Computed values

the gas-phase dissociative ionization e⁻ + CH3F → CH3⁺ + F + 2 e⁻ was studied in PBE0-D3(BJ)//ωB97X-D3(BJ), where its thermochemical threshold E$_{th}$(0 K) equals 14.60 eV.
Within r2SCAN-D4//ωB97X-D3(BJ), the reaction SnClBr$_3$(g) + e⁻ → SnBr$_3$⁺(g) + Cl⁻(g) + e⁻ (remark: not checked against measurements) is found to have a thermochemical threshold E$_{th}$(0 K) of 8.15 eV.
Within PBE0-D3(BJ)//ωB97X-D3(BJ), gas-phase negative ion formation via e⁻ + RuHCl₃ → RuCl₃⁻ + H (remark: not checked against measurements; a ground state's spin is unsure) is found to have a thermochemical threshold E$_{th}$(0 K) of -1.37 eV.
the gas-phase ion-pair formation e⁻ + ZnMe(OSiH3) → ZnMe⁺ + SiH3O⁻ + e⁻ was studied in PBE0-D3(BJ)//ωB97X-D3(BJ) (remark: not checked against measurements), where its thermochemical threshold E$_{th}$(0 K) equals 8.74 eV.
the reaction TaH$_2$Cl$_3$(g) + e⁻ → TaHCl$_3$⁺(g) + H⁻(g) + e⁻ was studied in B2GP-PLYP-D3(BJ)//ωB97X-D3(BJ) (remark: not checked against measurements), where its thermochemical threshold E$_{th}$(0 K) equals 9.28 eV.
Within CCSD(T)//ωB97X-D3(BJ), the electron-induced loss of a singly charged oxygen cation from gas-phase SiOF leaving neutral SiF and 2 free electrons (remark: not checked against measurements) is found to have a thermochemical threshold E$_{th}$(0 K) of 19.13 eV.
the gas-phase dissociative ionization e⁻ + Ge(OMe) → Ge + OCH3⁺ (rearranged) + 2 e⁻ was studied in CCSD(T)//ωB97X-D3(BJ) (remark: not checked against measurements; an atom's spin-orbit lowering may be too small), where its thermochemical threshold E$_{th}$(0 K) equals 10.84 eV.
the gas-phase dissociative ionization e⁻ + ScFCl2 → ScCl2⁺ + F + 2 e⁻ was studied in B2GP-PLYP-D3(BJ)//ωB97X-D3(BJ) (remark: not checked against measurements), where its thermochemical threshold E$_{th}$(0 K) equals 13.89 eV.
the gas-phase dissociative ionization e⁻ + HfCp2(OH) → HfCp2⁺ + OH + 2 e⁻ was studied in B2GP-PLYP-D3(BJ)//ωB97X-D3(BJ) (remark: not checked against measurements), where its thermochemical threshold E$_{th}$(0 K) equals 10.85 eV.
the gas-phase dissociative ionization e⁻ + IrMe(CO) → IrMe + CO⁺ + 2 e⁻ was studied in r2SCAN-D4//ωB97X-D3(BJ) (remark: not checked against measurements; includes a large, rough spin-orbit shift), where its thermochemical threshold E$_{th}$(0 K) equals 16.45 eV.
Within PBE0-D3(BJ)//ωB97X-D3(BJ), the gas-phase dissociative electron attachment e⁻ + Sn(tBu)(NMe2)3 → Sn(tBu)(NMe2)2⁻ + NMe2 (remark: not checked against measurements) is found to have a thermochemical threshold E$_{th}$(0 K) of 0.40 eV.
the gas-phase dissociative electron attachment e⁻ + Ge(allyl)Cl3 → GeCl3 + allyl⁻ was studied in r2SCAN-D4//ωB97X-D3(BJ) (remark: not checked against measurements), where its thermochemical threshold E$_{th}$(0 K) equals 1.99 eV.